Computed values

La2In (space group P6_3/mmc) by DFT (r2SCAN) => volume 33 Å3/atom
TiNb2N3 (space group C2/m), (001) biaxial strain, ε = -1.2% by PET-OMat-S (machine-learned potential) => volume 10 Å3/atom